Calculated properties

* Cs2SrZnBr6 (space group I4/m, #87): PBE+D3 (remark: doubtful: it includes the strain energy of another functional's geometry) heat of formation -1.90 eV/atom
* In3As2Sb (space group P2/m): DFT (PBEsol) heat of formation -0.02 eV/atom
* Mn3CoAg3O8 (space group P-1): PBE+U heat of formation -1.37 eV/atom
* ZnMn2S4 (space group Fd-3m, #227): revPBE (remark: doubtful: it includes the strain energy of another functional's geometry) heat of formation -0.50 eV/atom
* Ge3Si (space group P63mc, #186): SevenNet-l3i5 (machine-learned potential) heat of formation 0.02 eV/atom
* SrZrFe4 (space group F-43m, #216), spins ferromagnetic: DFT-LDA (remark: doubtful: it includes the strain energy of another functional's geometry) heat of formation 0.28 eV/atom
* KYSn2O6 (space group P4/mmm, #123): DFT (PBE) heat of formation -2.02 eV/atom
* InN (indium nitride) (space group P-6m2, #187), started as P-6m2: PET-OMat-S (machine-learned potential) (remark: doubtful: it includes the strain energy of another functional's geometry) heat of formation 0.39 eV/atom; vs experiment: InN (wurtzite, P63mc): formation enthalpy = -21 kJ/mol (298 K)
* GdCuSn (space group P63mc, #186): DFT (PBE) heat of formation -0.60 eV/atom
* Al3GaPAs3 (space group Pmm2, #25): DFT (PBEsol) heat of formation -0.43 eV/atom
* NaLiCrO3 (space group P1, #1): PBE+U heat of formation -2.12 eV/atom
* Co5Cu3 (space group P-6m2, #187): PW91 (remark: doubtful: it includes the strain energy of another functional's geometry) heat of formation 0.04 eV/atom
* NbP (niobium phosphide) (space group F-43m, #216): WC heat of formation -0.04 eV/atom
* Cu3VI6O18 (space group P-1): PBE+U heat of formation -0.90 eV/atom
* La3Cr3Bi4 (space group I-4): DFT (PBE) heat of formation -0.23 eV/atom
* InSrH3 (space group Pm-3m, #221): PET-OMat-S (machine-learned potential) heat of formation 0.06 eV/atom
* Pb2NiN2 (space group I4/mmm, #139): DFT (PBEsol) heat of formation 0.57 eV/atom
* Fe2AlB2 (space group Cmmm, #65): r2SCAN meta-GGA (remark: doubtful: it includes the strain energy of another functional's geometry) heat of formation -0.32 eV/atom
* LaBiAl2O6 (space group P4/nbm, #125): LAK (remark: doubtful: it includes the strain energy of another functional's geometry) heat of formation -2.96 eV/atom
* TiVO3 (space group R3c, #161): DFT-LDA (remark: not the ground state) heat of formation -2.96 eV/atom
* CoPt2Si6 (space group Immm, #71): DFT (PBE) heat of formation -0.44 eV/atom
* Au2CuClBr2 (space group P3m1, #156): DFT-LDA (remark: doubtful: it includes the strain energy of another functional's geometry) heat of formation -0.05 eV/atom
* Li2NbBiO6 (space group R-3, #148): revPBE heat of formation -1.69 eV/atom
* NbCrSi (space group P-62m, #189): MACE-MPA-0 (machine-learned potential) heat of formation -0.51 eV/atom
* Zn2CdPb (space group F-43m): LAK heat of formation 0.30 eV/atom
* Li2Pd3SSe8 (space group R-3m, #166): r2SCAN meta-GGA (remark: doubtful: it includes the strain energy of another functional's geometry) heat of formation -0.35 eV/atom
* LaPd3N2I2 (space group Cc, #9): DFT (PBEsol) heat of formation -0.28 eV/atom
* LiLa4MnO8 (space group Cmmm, #65): PBE+U heat of formation -3.36 eV/atom
* GdNi2Si3 (space group P6/mmm, #191): PET-OMat-S (machine-learned potential) heat of formation -0.62 eV/atom
* AlBNP (space group P3m1, #156): DFT-LDA heat of formation -0.52 eV/atom
* CoPtAsI (space group P3m1, #156): DFT (PBEsol) heat of formation 0.03 eV/atom
* Ga4AlNSb4 (space group Cm): DFT (PBE) heat of formation -0.03 eV/atom